Crystal & Space group & Functional & Result \\
\hline
NbMo2Fe9 & R-3m & r2SCAN meta-GGA & shortest Fe–Fe distance 2.38 angstrom; minimum Mo–Fe interatomic distance 2.75 angstrom; minimum Nb–Fe interatomic distance 2.77 angstrom \\
NbAgS2 & P6_3/mmc, No. 194 & r2SCAN meta-GGA & mean Ag Bader volume 22.5 Å^3; mean Nb Bader volume 13.2 Å^3; mean S Bader volume 20.4 Å^3 \\
BaI2·2H2O & C2/c & r2SCAN + spin-orbit coupling & electronic band gap at the r2SCAN+SOC level 4.22 eV \\
RhRuV & P6_3/mmc, No. 194 & r2SCAN meta-GGA & elastic constant C11 460 GPa; elastic constant C12 242 GPa; elastic constant C13 155 GPa; elastic constant C33 480 GPa; elastic constant C44 94.0 GPa \\
RhMgAsO6 & P-31c, No. 163 & r2SCAN meta-GGA & magnitude of the O quadrupole coupling constant 4.95 MHz; highest zero-field quadrupole resonance frequency of the O nuclei 1.37 MHz \\
IrMnSb6 & C2/m, No. 12 & r2SCAN+rVV10 & enthalpy of formation -0.20 eV per atom \\
SrKBP2O8 & Cc, No. 9 & r2SCAN shifted to the HSE06 gap & direct absorption edge (α = 1 μm⁻¹) 7.98 eV; calculated absorption threshold measured from the band-gap energy 0.73 eV; direct absorption edge (α = 10 μm⁻¹) 8.97 eV; absorption coefficient at 589 nm from direct transitions 0.00 per μm; ideal solar conversion efficiency of a 0.5 micron thick PV cell without phonon-assisted absorption 0.0 % \\
AlNi9Zr2 & P4/mmm, No. 123 & r2SCAN meta-GGA & magnetization M 0.04 μB per atom \\
CuRh2Mn & P4/mmm, No. 123 & r2SCAN meta-GGA & ρλ figure of merit along the worst transport axis 8.40 ×10⁻¹⁶ Ω m²; degree of spin polarization of the current 21 % \\
C4H16Cl2CuN4O8 & P-1, No. 2 & r2SCAN+U+rVV10 & energy above the ground-state hull 599 meV per atom; volumetric mass density 2.07 g cm⁻³ \\
Cs2MgH4 & Pnma & r2SCAN meta-GGA & m*_DOS (electrons) 1.4 m_e; effective density of states in the conduction band at 300 K 4.3e+19 cm^-3; ΔE to next CB 0.00 eV; hole eff. mass 2.8 m_e; hole DOS mass m_dh 7.6 m_e; effective density of states at the valence band edge at 300 K 5.3e+20 cm^-3 \\
PtCoMo3N & P2_13, No. 198 & r2SCAN meta-GGA & calculated VBM–CBM gap 0.00 eV \\
Pd3SrSb & Imma, No. 74 & r2SCAN meta-GGA & magnitude of the Sb quadrupole coupling constant 158 MHz; highest zero-field quadrupole resonance frequency of the Sb nuclei 46.8 MHz \\
Ru5VTa6 & Cmmm, No. 65 & r2SCAN meta-GGA & magnetization M 0.04 μB per atom \\
Rh4Ga3Sn & I4/mmm & r2SCAN meta-GGA & total DOS at the Fermi energy calculated with SOC 0.32 per eV per atom \\
ThFr2I6 & Fm-3m, No. 225 & r2SCAN+rVV10 & energy above the ground-state hull 0.0 meV per atom; volumetric mass density 5.54 g cm⁻³; formation energy with SOC -1.613 eV per atom \\